Simulation summary

| crystal | case | method | kinetic energy of the struck atom (at 2.28 fs) [eV] | kinetic energy of the struck atom (at 3.28 fs) [eV] | kinetic energy of the struck atom (at 4.67 fs) [eV] | kinetic energy of the struck atom (at 6.87 fs) [eV] | kinetic energy of the struck atom (at 10.38 fs) [eV] | kinetic energy of the struck atom (at 15.36 fs) [eV] |
|---|---|---|---|---|---|---|---|---|
| boron nitride (BN) | B recoil, hexagonal BN structure, bonded to 3 N, 192-atom cell at 0 K, at r2SCAN+rVV10's lattice, kicked about 3° off [10-10], 59° from pointing at a bonded neighbour, on a line that passes 0.1 Å from the N atom 2.9 Å ahead, one trajectory after a recoil of 67.5 eV | r2SCAN molecular dynamics | 60.65 | 58.10 | 52.57 | 17.33 | 4.12 | 2.99 |